r2SCAN gives EuNi4B (P6/mmm) a reflectance at 450 nm of 54 %, a reflectance at 550 nm of 59 %, a reflectance at 633 nm of 57 % and a reflectance at 650 nm of 56 %.